{"compound": "Mg7Al", "space_group": "I4/mmm", "method": "HSE06", "remark": "doubtful", "mean density of states in a window of roughly ±0.4 eV centred on EF [states/eV per atom]": 0.392}